Crystal	Symmetry	Case	Method	Remark	Result
MoTi4N4(100)	I4/m, No. 87	13.2 Å film	DFT-HSE06	-	theoretical Eg 0.00 eV
TlLiSSe	I2_12_12_1, No. 24	neutral S vacancy defect (Vac_S), 32-atom cell	DFT-HSE06	-	average nearest-neighbor outward relaxation at the defect site 0.097 Å; maximum host-atom displacement 0.670 Å
BiAuPd2	-	slab cut parallel to the (110) plane, about 9 Å thick, with Pt for the outermost Au	DFT-HSE06	-	E_vac − EF 4.71 eV
IrRhZnIn	P-43m	-	BEEF-vdW	-	V/N 15.7 Å³ per atom
Ni3PtCa2	R-3m, No. 166	-	HISS	-	electronic density of states near the Fermi level (within about 0.4 eV) 0.331 states/eV per atom
PtHf3Se8	P-3m1, No. 164	neutral Se vacancy defect (Vac_Se) (site 4 of 4), 36-atom cell, from the pure elements	PET-OMAD-S+D3(BJ) (machine-learned potential)	-	formation enthalpy 3.68 eV
D88 pentatitanium trisilicide	-	substitutional Ag on the Si site (Ag_Si), 1 in 12	DFT-PBEsol	-	electronic density of states near the Fermi level (within about 0.4 eV) 0.768 states/eV per atom
HgAg2SiS3Te(010)	Cm, No. 8	4.0 Å film	DFT-HSE06	-	surface energy γ 0.27 J m⁻²
SrRh2Bi2	P21/m	(100) surface, 9.6 Å film	DFT-r2SCAN	-	electronic density of states near the Fermi level (within about 0.2 eV) 0.650 states/eV per atom
CsFeF4	Pbcm	-	DFT-r2SCAN	not the ground state; doubtful: it includes the strain energy of another functional's geometry	formation energy per atom -2.81 eV/atom
La2Ca3(11-20)	R-3m, No. 166	3.7 Å film	DFT-r2SCAN	-	electronic density of states near the Fermi level (within about 0.2 eV) 1.707 states/eV per atom
Al2Ru2LaB	P4/mmm, No. 123	-	AM05	-	electronic density of states near the Fermi level (within about 0.4 eV) 0.407 states/eV per atom